DFT results

With r2SCAN+rVV10, we obtain for the tetragonal LiAgFe2Te4(001) surface in I-4, tetragonal a surface energy γ of 0.43 J m-2.
Calculations on cubic AcNiSb in F-43m, cubic with HSE06 yield a theoretical smallest direct band-gap energy Eg,dir of 1.33 eV and a theoretical electronic band gap Eg with SOC included of 0.61 eV.
With r2SCAN, we obtain for tetragonal InZrTaN4 in P4_1, tetragonal a ρ of 7.94 g cm⁻³ and a crystal binding energy relative to isolated atoms of 6.14 eV atom⁻¹.
With HSE06, we obtain for monoclinic Ba2ZnPdO4 in C2/c, monoclinic a theoretical energy band gap of 2.76 eV.
With r2SCAN+U, we obtain for orthorhombic FeSiO4 in Cmcm, orthorhombic a largest local moment of 3.34 μ_B, a magnetic polarization J of 0.74 T, an absolute DOS spin polarization at EF of 93 % and an energy by which FM order is favored over the best competing order of 7 meV per magnetic atom.
With r2SCAN+U, we obtain for YCoB2O6 in Pbcn a ΔHf of -2.58 eV atom⁻¹.
With r2SCAN, we obtain for monoclinic Al2IrO6 in C2, monoclinic an average volume per atom of 9.4 Å³ per atom.
With HSE06+D3, we obtain for monoclinic N3S3Cl3 in P2_1/m, monoclinic a theoretical energy band gap of 3.66 eV.
Calculations on monoclinic Ba3RhAs3 in C2/m, monoclinic with r2SCAN yield a ρ of 6.03 g cm⁻³, an energy relative to the most stable decomposition products of 169 meV atom⁻¹, a crystal binding energy relative to isolated atoms of 3.92 eV atom⁻¹ and a N(EF) of 0.30 per eV per atom.
Calculations on monoclinic NiW2O7 in P2_1, monoclinic with r2SCAN+U+rVV10 yield a theoretical smallest direct band-gap energy Eg,dir of 2.04 eV.
Calculations on MnFeO2(OH) in P63mc with r2SCAN+U+rVV10 yield a ρ of 4.04 g cm⁻³ and an energy relative to the most stable decomposition products of 71 meV atom⁻¹.
With r2SCAN+rVV10, we obtain for AuTe2Cl in Cmcm a ΔHf of -0.35 eV atom⁻¹.
With r2SCAN, we obtain for the cubic BaTcO3(100) surface in Pm-3m, cubic a surface energy γ of 1.30 J m-2.
With AFQMC on cohesion (against r2SCAN), we obtain for LiPN2 in P41212 an AFQMC correction to E_coh of 0.05 eV atom⁻¹.
With a learned potential, on a structure that the potential relaxed and DFT didn't, we obtain for MgPdAs in P4/nmm a volume of the MLFF-optimized structure without DFT optimization of 17.32 Å³ per atom, a MLFF formation energy E_form of the MLFF-optimised structure without DFT re-optimisation of -0.609 eV atom⁻¹ and a ML-potential decomposition energy (negative if stable, structure relaxed by the potential and not by DFT) of 59 meV atom⁻¹.
With r2SCAN, we obtain for orthorhombic Ti7B3 in Pmn2_1, orthorhombic a ρ of 4.58 g cm⁻³, an energy relative to the most stable decomposition products of 11 meV atom⁻¹, a crystal binding energy relative to isolated atoms of 5.66 eV atom⁻¹ and a N(EF) of 0.62 per eV per atom.